crystal, space group, method, diffusion Monte Carlo correction to the cohesive energy [eV per atom]
monoclinic BaP3, C2/m, "diffusion Monte Carlo on cohesion (with LDA's fixed nodes, against r2SCAN+rVV10)", -0.22
tetragonal NaMgAs, P4/nmm, "diffusion Monte Carlo on cohesion (with LDA's fixed nodes, against r2SCAN)", -0.07
trigonal BaCd2Cl6, P-31m, "diffusion Monte Carlo on cohesion (with LDA's fixed nodes, against r2SCAN)", -0.07
Li9NS3, Pm-3m, "diffusion Monte Carlo on cohesion (with LDA's fixed nodes, against r2SCAN)", 0.00
orthorhombic Ba2Sc2O5, Ima2, "diffusion Monte Carlo on cohesion (with LDA's fixed nodes, against r2SCAN+rVV10)", -0.21
beta-SrCN2, R-3m, "diffusion Monte Carlo on cohesion (with LDA's fixed nodes, against r2SCAN)", -0.04
orthorhombic LiMgSbO4, Imma, "diffusion Monte Carlo on cohesion (with LDA's fixed nodes, against r2SCAN+rVV10)", -0.09
tetragonal BeSeO4, I-4, "diffusion Monte Carlo on cohesion (with LDA's fixed nodes, against r2SCAN)", -0.08